First-principles data

According to ωB97X-D3(BJ), gaseous BBr3(PMe3)⁺ (doublet, cation of: tribromo(trimethylphosphine)boron) has a zero-point vibrational energy (ZPVE) of 3.330 eV.
According to ωB97X-D3(BJ), gaseous SnF2⁺ (doublet, cation of: tin difluoride) has a zero-point vibrational energy (ZPVE) of 0.091 eV.